Computed values

Task: estimate the HSE06 result for VPd2Ag in #123.
Answer: compression modulus 154 GPa

Q: What does PBEsol give for CoRh2Ir in #119?
A: The compression modulus is 284 GPa.